Simulation summary

[PBEsol on rescaled r²SCAN geometries] Mo (molybdenum) (Im-3m), free-standing (110) slab, 1.12 nm thick,, 5 atomic layers, with 7.1 H atoms/nm² adsorbed in an ordered layer on the top face (remark: not checked against measurements): [E(slab + n H) − E(slab) − (n/2) E(H2)]/n without ZPE = -0.88 eV